Computed values

crystal  symmetry  case  functional  wire-grid polarisation extinction ratio for 365 nm light [dB]  transmission of the wire grid at 365 nm [%]
N3 Sr2 Ta1  C2/c, #15  -  Meep, on r²SCAN with the gap of HSE06  0.9  96
Al1 Co1 Pt1  Cmcm, #63  -  Meep, on r²SCAN  23.4  65
ruthenium monophosphide  Pnma, #62  -  Meep, on r²SCAN  37.2  63
Ba1 Bi1 Cu1  P63/mmc, #194  -  Meep, on r²SCAN+rVV10  26.7  65
Cu1 Sb2 Sm1  P4/nmm, #129  gap: HSE06, wavelength: 365, period: 100, width: 30, height: 150  Meep, on PBEsol  31.8  68
zinc blende indium monoantimonide  F-43m, #216  gap: G0W0, wavelength: 365, period: 100, width: 30, height: 150  Meep, on r²SCAN+rVV10 with the gap of G0W0@r²SCAN  38.2  60
Sc4BS3  Cmmm  -  Meep, on r²SCAN  12.3  71
Ga1 In3 Sb4  I-42m, #121  -  Meep, on r²SCAN+rVV10 with the gap of HSE06  37.2  60
magnesium tetraboride  Pnma, #62  -  Meep, on r²SCAN with the gap of HSE06  14.9  75
telluropalladinite (Pd9Te4)  -  -  Meep, on r²SCAN  23.0  65
Ba4 Li1 Pb12  Im-3m, #229  -  Meep, on r²SCAN  17.4  64
orthorhombic PdSe2  Pbca  -  Meep, on r²SCAN+rVV10  26.1  65